crystal  space group  system  theory  remark  result
silver lanthanum double molybdate  I-4  +3% biaxial strain in the (001) plane  r2SCAN meta-GGA  -  lattice parameter a 5.533 Å; length of lattice vector c 11.27 Å; volumetric mass density 5.456 g cm⁻³; mean nearest-neighbour distance 1.898 Å; min. O–1NN distance 1.777 Å; longest O–neighbour distance in the first coordination sphere 1.782 Å
CuMg$_{3}$Zn$_{2}$  Amm2  on the lattice of AgMg3Zn2  HSE06 hybrid DFT  without LO-TO splitting  highest phonon wavenumber at q = 0 (without LO–TO splitting) 286 cm⁻¹
Al$_{7}$P$_{4}$Sb$_{2}$As  P1  -  r2SCAN+SOC  -  mean atomic volume 23.1 Å^3/atom
Pb2SnSTe2  Imm2  -  HSE06 hybrid DFT  -  computed electronic band gap 0.51 eV
KLi$_{2}$As  R3m  -  DFT (PBEsol)  -  volumetric mass density 2.124 g cm⁻³; mean nearest-neighbour distance 2.693 Å; lattice parameter a 4.448 Å; length of lattice vector c 17.51 Å; mean As-site bond distance (CN = 6) 2.594 Å
BaPt$_{2}$Cu$_{4}$  I4/mmm  -  HSE03  -  lowest ω$_{opt}$(Γ) (< 0 if imaginary) 67.60 cm⁻¹
SrHfCoAs2  I-4m2  -  r2SCAN+rVV10  -  ΔH$_{f}$ -0.90 eV per atom
CsKGaCl$_{5}$  Imm2  -  r2SCAN meta-GGA  -  ⟨ε$_{∞}$⟩ 2.479; directionally averaged long-wavelength refractive index 1.575
LiAl$_{2}$NbO$_{6}$  R3  -  DD-r2SCANH  -  computed electronic band gap 6.28 eV
BaTeBr  Immm  -  optPBE-vdW  -  mean atomic volume 40.3 Å^3/atom
MgCd4S5  R3m  -  r2SCAN meta-GGA  -  average electron effective mass 0.18 mₑ
CdHgZn$_{2}$Se$_{4}$  P-42m  -  r2SCAN meta-GGA  -  ΔH$_{f}$ -0.66 eV per atom
LaPtZn  P-6m2  -  DFT (PBEsol)  -  density of states within about 0.2 eV of the Fermi energy 0.634 states/eV per atom; ⟨v$_{F}$⟩ 4.748 10⁵ m/s; Hill-averaged shear modulus G$_{H}$ 14.76 GPa; Young's modulus (Voigt–Reuss–Hill average) 42.04 GPa; elastic constant C$_{11}$ 138.8 GPa; elastic constant C$_{12}$ 127.2 GPa
AuAlS$_{2}$  C2/c  -  DFT (PBEsol)  -  bulk modulus 84 GPa
Ge3S5Se  Cm  -  HSE06 hybrid DFT  -  computed direct band gap 0.986 eV
davemaoite (monocalcium silicate)  Pm-3m  +2% uniaxial strain along [001]  HSE06 hybrid DFT  without LO-TO splitting  highest phonon wavenumber at q = 0 (without LO–TO splitting) 756 cm⁻¹
Mg$_{2}$Nb$_{2}$Ti  I4/mmm  on the lattice of Mg2Hf2Ti  DFT (PBEsol)  -  lowest ω$_{opt}$(Γ) (< 0 if imaginary) 37.16 cm⁻¹
HfZrTiSe$_{6}$  P312  at 0.5 GPa  rVV10  without LO-TO splitting  highest phonon wavenumber at q = 0 (without LO–TO splitting) 242 cm⁻¹
CsRb$_{3}$Cl$_{8}$  Cm  on the lattice of CsRb3Br8  HSE06 hybrid DFT  -  computed direct band gap 3.494 eV
ZrHf$_{2}$S$_{2}$Se$_{4}$  C2  -  r2SCAN meta-GGA  -  computed electronic band gap 0.89 eV
Tl$_{3}$ClBr$_{2}$  P-3m1  -  DFT-LDA  -  Hill-averaged shear modulus G$_{H}$ 8.82 GPa; Young's modulus (Voigt–Reuss–Hill average) 24.01 GPa; elastic constant C$_{11}$ 41.44 GPa; elastic constant C$_{12}$ 18.14 GPa; elastic constant C$_{13}$ 26.77 GPa
CuHgInTe$_{3}$  Cm  -  PET-OMAD-S (machine-learned potential)  -  ΔH$_{f}$ -0.18 eV per atom
AgPt$_{5}$  C2/m  -  r2SCAN meta-GGA  without LO-TO splitting  highest phonon wavenumber at q = 0 (without LO–TO splitting) 201 cm⁻¹
Ta$_{5}$NbRu$_{2}$  I4/mmm  -  r2SCAN meta-GGA  -  volumetric mass density 14.83 g cm⁻³; mean nearest-neighbour distance 2.781 Å; lattice parameter a 4.532 Å; length of lattice vector c 13.08 Å; mean Ta–neighbor distance (8 nearest neighbors) 2.800 Å; mean Nb–neighbor distance (8 nearest neighbors) 2.820 Å